DFT results

Nb2WMo (space group P4/mmm) was studied in r2SCAN+SOC, where its average DOS within approximately ±0.2 eV of the Fermi level equals 0.595 states/eV per atom and its Fermi velocity averaged over the Fermi surface equals 7.354 10⁵ m/s.